[CCSD(T)//PBE0-D3(BJ)] gas-phase reaction InMe2(NEtMe) → InHMe2 + MeN=CHMe (remark: not checked against measurements): activation enthalpy at 298 K (one step) = 132.5 kJ/mol
[ωB97M-V//PBE0-D3(BJ)] gas-phase reaction Pb(OiPr)2 → PbH(OiPr) + Me2CO (remark: not checked against measurements; the saddle lies below the separated products): activation enthalpy at 298 K (one step) = 94.7 kJ/mol, Gibbs energy of activation at 298 K and 1 bar (one step) = 97 kJ/mol, Gibbs energy of activation at 500 K and 1 bar (one step) = 98 kJ/mol, Gibbs energy of activation at 700 K and 1 bar (one step) = 98 kJ/mol
[ωB97M(2)//PBE0-D3(BJ)] the gas-phase reaction ZnH(OH) → Zn + H2O (remark: not checked against measurements; the program warned about an electronic state): activation enthalpy at 298 K (one step) = 284.6 kJ/mol
[r²SCAN-D4//ωB97X-D3(BJ)] gas-phase abstraction Ir(EtCp)(chd) + H → Ir(cyclo[C(CH2CH2)CHCHCHCH])(chd) + H2, chd: 1,3-cyclohexadiene (remark: the same calculation in ωB97M-V missed its lab check on activation energies): activation enthalpy at 298 K (from separated reactants, doublet path) = 9.7 kJ/mol
[ωB97M-V//PBE0-D3(BJ)] gas-phase reaction CH3CH(OH)CH2NCH2 → CH3CHCHNCH2 + H2O (remark: this method missed its lab check on main-group barriers): activation enthalpy at 298 K (one step) = 258.1 kJ/mol
[ωB97M-V//PBE0-D3(BJ)] gas-phase reaction GeMe3(OMe) → GeHMe3 + HCHO (remark: not checked against measurements): activation enthalpy at 298 K (one step) = 266.3 kJ/mol, Gibbs energy of activation at 298 K and 1 bar (one step) = 269 kJ/mol, Gibbs energy of activation at 500 K and 1 bar (one step) = 271 kJ/mol, Gibbs energy of activation at 700 K and 1 bar (one step) = 272 kJ/mol
[rev-vdW-DF2//PBE0-D3(BJ)] gas-phase reaction Al(CH3CH(CH2)CH3)3 → Al(CH3CH(CH2)CH3)2(CH3) + CH3CHCH2 (remark: the same calculation in ωB97M-V missed its lab check on main-group barriers): activation enthalpy at 298 K (one step) = 130.3 kJ/mol
[ωB97M-V//PBE0-D3(BJ)] gas-phase reaction ZnCl(NiPr2) → ZnCl(NHiPr) + propene (remark: not checked against measurements): activation enthalpy at 298 K (one step) = 268.0 kJ/mol, Gibbs energy of activation at 298 K and 1 bar (one step) = 270 kJ/mol, Gibbs energy of activation at 500 K and 1 bar (one step) = 272 kJ/mol, Gibbs energy of activation at 700 K and 1 bar (one step) = 273 kJ/mol
[PW6B95-D3(BJ)//ωB97X-D3(BJ)] bimolecular gas-phase addition step CH3OH + RuOF4 → Ru(CH3O)(OH)F4 (remark: not checked against measurements; spin-contaminated): activation enthalpy at 298 K (from separated reactants, singlet path) = 115.9 kJ/mol
[r²SCAN-D4//ωB97X-D3(BJ)] gas-phase reaction MoOF4 + Si(NH2)4 → MoO(NHSi(NH2)3)F3 + HF, second reactant: a molecular model of an amino group; surface modeled: silicon nitride (remark: not checked against measurements; part of the path wasn't followed, so the barrier may be higher): activation enthalpy at 298 K (from separated reactants, singlet path) = 15.1 kJ/mol
[PW6B95-D3(BJ)//ωB97X-D3(BJ)] gas-phase abstraction Ni(tmeda)Cl2 + H → Ni(CH3N(CH2)CH2CH2N(CH3)CH3)Cl2 + H2, tmeda: tetramethylethylenediamine (remark: the same calculation in ωB97M-V missed its lab check on activation energies; spin-contaminated): activation enthalpy at 298 K (from separated reactants, doublet path) = 41.3 kJ/mol
[r²SCAN-D4//PBE0-D3(BJ)] the gas-phase reaction Al(N(CH3)2)2(MeCp) → AlH(N(CH3)2)2 + cyclo[C(CH2)CHCHCHCH] (remark: the same calculation in ωB97M-V missed its lab check on main-group barriers; a bond opens before this saddle, over an unknown barrier): activation enthalpy at 298 K (one step) = 189.1 kJ/mol
[CCSD(T)//PBE0-D3(BJ)] gas-phase reaction SiH3(NMe2) → SiH2 + HNMe2 (remark: not checked against measurements): activation enthalpy at 298 K (one step) = 276.1 kJ/mol
[PBE0-D3(BJ)//ωB97X-D3(BJ)] gas-phase protolysis NiCp2 + N2H4 → Ni(NH2NH)Cp + CpH (remark: the same calculation in ωB97M-V missed its lab check on activation energies): activation enthalpy at 298 K (from separated reactants, singlet path) = 112.6 kJ/mol
[ωB97M(2)//PBE0-D3(BJ)] gas-phase reaction InH3 + NH3 → InH2(NH2) + H2 (remark: not checked against measurements; the barrier from the reactants' complex may be much higher): activation enthalpy at 298 K (one step, from separated reactants) = 74.7 kJ/mol
[PBE0-D3(BJ)//ωB97X-D3(BJ)] the gas-phase silylation TaI5 + SiH2Cl2 → Ta(SiHCl2)I4 + HI (remark: not checked against measurements): activation enthalpy at 298 K (from separated reactants, singlet path) = 86.2 kJ/mol
[r²SCAN-D4//ωB97X-D3(BJ)] formation of SiH2ClSiCl3 from SiCl4 and SiH2 via gas-phase insertion (remark: the same calculation in ωB97M-V missed its lab check on activation energies): activation enthalpy at 298 K (from separated reactants, singlet path) = -24.1 kJ/mol
[r²SCAN-D4//PBE0-D3(BJ)] gas-phase reaction GeH3(OEt) → GeH2 + EtOH (remark: not checked against measurements): activation enthalpy at 298 K (one step) = 214.1 kJ/mol
[ωB97M-V//ωB97X-D3(BJ)] silyl-transfer reaction SiH2I2 + SiH4 → SiH3SiHI2 + H2 in the gas phase (remark: not checked against measurements): activation enthalpy at 298 K (from separated reactants, singlet path) = 272.8 kJ/mol
[CCSD(T)//PBE0-D3(BJ)] gas-phase reaction Rh(cod)Cp → Rh(cyclo[CH2CH2CHCHCH2CHCHCH]) + CpH, cod: 1,5-cyclooctadiene (remark: the same calculation in ωB97M-V missed its lab check on main-group barriers; the saddle lies below the separated products): activation enthalpy at 298 K (one step) = 349.2 kJ/mol
[r²SCAN-D4//ωB97X-D3(BJ)] gas-phase oxidative addition WCp2 + CH3OH → WH(CH3O)Cp2 (remark: the same calculation in ωB97M-V missed its lab check on activation energies; strong spin-orbit coupling is left out): activation enthalpy at 298 K (from separated reactants, triplet path) = 77.7 kJ/mol
[r²SCAN-D4//ωB97X-D3(BJ) (ωB97X-V for some structures)] formation of RuH(C6H6)Cl from Ru(C6H6) and HCl by gas-phase oxidative addition (remark: the same calculation in ωB97M-V missed its lab check on activation energies; spin-contaminated): activation enthalpy at 298 K (from separated reactants, singlet path) = -20.8 kJ/mol
[ωB97M-V//ωB97X-D3(BJ)] the gas-phase oxidative addition Ru(tmm)(CO)2 + N2H4 → Ru(NH2)2(tmm)(CO)2, tmm: trimethylenemethane (remark: this method missed its lab check on activation energies; spin-contaminated): activation enthalpy at 298 K (from separated reactants, singlet path) = 186.0 kJ/mol
[ωB97M-V//PBE0-D3(BJ) in PySCF] the gas-phase reaction B(nBu)Cl2 → BHCl2 + C4H8, C4H8: 1-butene (remark: this method missed its lab check): activation enthalpy at 298 K (one step) = 151.7 kJ/mol